DFT results

aqueous oxidation of the Ge-Si bond of GeH2-Si on an edge of a ten-atom cage cut from silicon and capped with H, as on a (100) face, with Si elsewhere (a cluster model of SiGe) by peracetic acid, stepwise oxidation mechanism, 3 additional explicit waters, etchant concentration 1 mol/L
functional: B3LYP-D4/C-PCM
remark: this method missed its lab check; ωB97M-V's barriers for Ge and SiGe are far above those from measured etch rates
Gibbs free energy increase at 25 °C between the two points that define the ωB97M-V barrier: 114.0 kJ/mol

Zn(OH)(H₂O)₂–TeH + H₃O⁺(aq) (Zn–Te acid hydrolysis, ZnTe cluster model), extra explicit H2O: 3, etchant: 1 mol/L, reaction type: hydrolysis
functional: B3LYP-D4/C-PCM
remark: this method missed its lab check; the metal has fewer neighbors than in many solids, so may react far more easily than its film; the metal may hold too few waters; ωB97M-V's barriers on metals are below measured ones
Gibbs free energy increase at 25 °C between the two points that define the ωB97M-V barrier: 56.3 kJ/mol

Si–O cleavage reaction Si(CH₃)(OH)₂–OSi(OH)₃ + HF + H₃PO₄ in water (cluster model of low-k OSG), microsolvated by 3 additional H2O, c(preassociated etchant) = 1 mol/L, associative path
functional: B3LYP-D4/C-PCM
remark: this method missed its lab check
Gibbs free energy increase at 25 °C between the two points that define the ωB97M-V barrier: 53.3 kJ/mol

the aqueous cleavage of the Si-N bond of Si(OSiH3)(NH2)2-NHSiH3 (a cluster model of silicon oxynitride) by OH⁻ with N(CH3)4⁺, 3 further explicit waters, etchant at 1 mol/L, its parts already together, associative path
functional: B3LYP-D4/C-PCM
remark: this method missed its lab check; probably overstates the barrier, as another protonated group would leave first; ωB97M-V's Si-N barriers are far below those from measured etch rates
Gibbs free energy increase at 25 °C between the two points that define the ωB97M-V barrier: 53.0 kJ/mol

wet-chemical Si-H bond oxidation by aqueous H₂O₂ in a SiH(SiH₃)₂-H cluster representing silicon, stepwise oxidation mechanism, 2 additional explicit waters, etchant concentration 1 mol/L
functional: B3LYP-D4/C-PCM
remark: this method missed its lab check
Gibbs free energy increase at 25 °C between the two points that define the ωB97M-V barrier: 134.7 kJ/mol

aqueous cleavage of the Sn-O bond of Sn(CH3)(OH)2-OSn(OH)2CH3 (a cluster model of a tin-oxo resist) by HO2⁻ (keeping its O-O bond), 3 additional explicit waters, etchant concentration 1 mol/L, via initial coordination of the entering group to the metal
functional: B3LYP-D4/C-PCM
remark: this method missed its lab check; a lower path may exist; the metal has fewer neighbors than in many solids, so may react far more easily than its film; the metal may hold too few waters; ωB97M-V's barriers on metals are below measured ones; forms with a further bridge, which can be much lower, were left out
Gibbs free energy increase at 25 °C between the two points that define the ωB97M-V barrier: 35.2 kJ/mol

Y–O bond cleavage by F⁻ in the yttrium silicate cluster model Y(OH)₂(H₂O)-OSi(OH)₃ in aqueous solution, 3 additional explicit waters, etchant concentration 1 mol/L, via initial coordination of the entering group to the metal
functional: B3LYP-D4/C-PCM
remark: this method missed its lab check; the metal has fewer neighbors than in many solids, so may react far more easily than its film; the metal may hold too few waters; ωB97M-V's barriers on metals are below measured ones; forms with a further bridge, which can be much lower, were left out
Gibbs free energy increase at 25 °C between the two points that define the ωB97M-V barrier: 31.8 kJ/mol

peroxyacetic acid/HF oxidation of the Ge-H bond in the SiGe cluster model Ge(SiH₃)₃-H, in water, concerted oxidation pathway, 3 extra explicit waters, 1 mol L⁻¹ pre-associated etchant
functional: B3LYP-D4/C-PCM
remark: this method missed its lab check; B3LYP-D4 and ωB97M-V disagree, so the saddle may be misplaced; ωB97M-V's barriers for Ge and SiGe are far above those from measured etch rates
Gibbs free energy increase at 25 °C between the two points that define the ωB97M-V barrier: 90.2 kJ/mol